Calculated properties

Y3NS3 (Pnma)
functional: DFT (r2SCAN)
mean Bader charge (Y): 2.02 e
mean Bader charge (N): -1.82 e
mean Bader charge (S): -1.42 e